Compound & Symmetry & Functional & Result \\
\hline
tetragonal ZnCuPS4 & I-4 & HSE06 & cell volume per atom 20.4 Å³ per atom \\
orthorhombic Ta2Si3Te & Cmcm & r2SCAN+rVV10 & energy width of the hyperbolic regime 0.00 eV; C* 4; CIE L* 71; a* (+ red, − green) 4; yellowness (b*) 1; smallest principal value of ħω_p 1.64 eV \\
orthorhombic PbPd2Ba2 & Immm & r²SCAN & formation energy per atom -0.64 eV per atom \\
GeSi2O6 & P42/mnm & HSE06 & computed minimum direct energy gap 5.93 eV \\
tetragonal CuLiO2 & P4_12_12 & HSE06 & computed minimum direct energy gap 2.47 eV \\
rhombohedral Bi2KSbO6 & R3 & r²SCAN & formation energy per atom -1.51 eV per atom \\
cubic CaICl & P2_13 & G0W0 with spin-orbit coupling & computed bandgap 6.51 eV \\
orthorhombic Pd2Na2O3 & Imm2 & r²SCAN & magnetic moment 0.00 μB/atom \\